Simulation summary

Calculations on a complex of silver at the zinc position and gallium at the zinc position in ZnO (minimum-energy configuration at every charge state) with DFT (r2SCAN) (remark: not checked against measurements) yield a transition level above valence band (+1/0) of 0.15 eV, a pressure coefficient of the transition level's height above the valence band (+1/0) of -4 meV/GPa and a pressure coefficient of the transition level's depth below the conduction band (+1/0) of 15 meV/GPa.